First-principles data

We ran r2SCAN on trigonal Gd2S2Te (No. 164) and found that its formation energy is -2.13 eV/atom.
When monoclinic PdPtBi2O8 (No. 10) is calculated with optPBE-vdW (remark: doubtful: it includes the strain energy of another functional's geometry), the formation energy is -0.83 eV/atom.
We ran SevenNet-l3i5 (machine-learned potential) on MnGeN2 (R-3m) (remark: not the ground state) and found that its formation energy is 0.13 eV/atom.
When monoclinic Ga4AlSb5 (No. 8) is calculated with PBEsol (remark: doubtful: it relaxed to a cell whose proportions differ from the given one's by over 8%), the formation energy is -0.11 eV/atom.
When tetragonal MoCo4Ga3 (No. 139) is calculated with rSCAN (remark: doubtful: it includes the strain energy of another functional's geometry), the formation energy is -0.17 eV/atom.
When monoclinic Sc6GeTe4S (No. 12) is calculated with r2SCAN, the formation energy is -1.41 eV/atom.
When trigonal Co2SeS (No. 164) is calculated with r2SCAN, the formation energy is -0.18 eV/atom.
We ran optB88-vdW on bulk Janus 2H-MoSSe (remark: doubtful: it includes the strain energy of another functional's geometry) and found that its formation energy is -0.84 eV/atom.
We ran LDA on tetragonal Ta5WRu4 (No. 123) (remark: doubtful: it includes the strain energy of another functional's geometry) and found that its formation energy is -0.23 eV/atom.
When MoPtAgAl (F-43m) is calculated with RPA@PBEsol (remark: doubtful: it includes the strain energy of another functional's geometry), the formation energy is 0.03 eV/atom.
We ran HSE06 on BeZn2Se2Te (P3m1) and found that its formation energy is -0.76 eV/atom.
We ran LDA on monoclinic PtV2Te6 (No. 12) (remark: doubtful: it includes the strain energy of another functional's geometry) and found that its formation energy is -0.35 eV/atom.
When trigonal SnGeSi4 (No. 164) is calculated with r2SCAN, the formation energy is 0.10 eV/atom.
When BeCu2SnSe4 (Aem2) is calculated with PET-OMat-S (machine-learned potential), the formation energy is -0.34 eV/atom.
When trigonal Ni8AuCoSn2 (No. 156) is calculated with r2SCAN (remark: doubtful: it includes the strain energy of another functional's geometry), the formation energy is 0.01 eV/atom.
We ran MACE-MPA-0 (machine-learned potential) on cubic V2MoFe (No. 225) and found that its formation energy is -0.12 eV/atom.